| Compound | Case | Functional | Remark | Core-level Cl 2p3/2 binding-energy shift (relative to Cl bonded to Ta in gaseous TaCl5, the mean over its unlike such atoms, after adding the adsorbate-free surface's work function) [eV] | Initial-state part of the Cl 2p3/2 shift (relative to Cl bonded to Ta in gaseous TaCl5, the mean over its unlike such atoms, after adding the adsorbate-free surface's work function) [eV] | Final-state (screening) part of the Cl 2p3/2 shift (relative to Cl bonded to Ta in gaseous TaCl5, the mean over its unlike such atoms, after adding the adsorbate-free surface's work function) [eV] |
|---|---|---|---|---|---|---|
| clean Mo(110) surface | Cl atom (bonded to 3 Mo of the surface; one of 2 alike) of reacted TaCl5 (split into Cl3Ta (on Mo) and 2 × Cl (on Mo)), 0.89 nm⁻² coverage | r2SCAN ΔSCF on r2SCAN+rVV10 geometries | not checked against measurements; other products may be lower | -1.90 | 0.72 | -2.62 |